First-principles data

compound  symmetry  theory  result  experimental value
Al₃Fe₂Te₂  P2/m  r²SCAN  crystallographic density Dx 4.95 g/cc; formation energy with respect to competing phases 109 meV per atom; cohesive energy (E_coh) 3.80 eV per atom; total density of states (TDOS) at EF 0.25 per eV per atom  -
Bi₂Sn₂Ba  R3̄m  r²SCAN  crystallographic density Dx 7.19 g/cc; formation energy with respect to competing phases 73 meV per atom; total density of states (TDOS) at EF 0.03 per eV per atom  -
Ag₂Ni₂Mn₃FePd₂P₆O₂₄  C2  r2SCAN+U  crystallographic density Dx 4.83 g/cc; formation energy with respect to competing phases 23 meV per atom  -
HgAu₂  Immm  r2SCAN+rVV10  crystallographic density Dx 17.90 g/cc; formation energy with respect to competing phases 61 meV per atom; cohesive energy (E_coh) 2.74 eV per atom; total density of states (TDOS) at EF 0.29 per eV per atom  -
Nb₂Ti₆CN₇  Imm2  r²SCAN  crystallographic density Dx 6.11 g/cc; cohesive energy (E_coh) 6.79 eV per atom; total density of states (TDOS) at EF 0.382 per eV per atom  -
D03 SnCu₃  -  r²SCAN  crystallographic density Dx 9.13 g/cc; formation energy with respect to competing phases 89 meV per atom; cohesive energy (E_coh) 3.65 eV per atom; total density of states (TDOS) at EF 0.20 per eV per atom  SnCu3 (phase not stated): density 8.9 g/cm³ (298 K)
Ti₂MgN₃  Immm  r²SCAN  crystallographic density Dx 4.70 g/cc; formation energy with respect to competing phases 4 meV per atom; cohesive energy (E_coh) 5.94 eV per atom; total density of states (TDOS) at EF 0.26 per eV per atom  -
Sn₂Co₃Ti₂  R3m  r²SCAN  crystallographic density Dx 7.98 g/cc; formation energy with respect to competing phases 23 meV per atom; cohesive energy (E_coh) 4.64 eV per atom; total density of states (TDOS) at EF 0.67 per eV per atom  -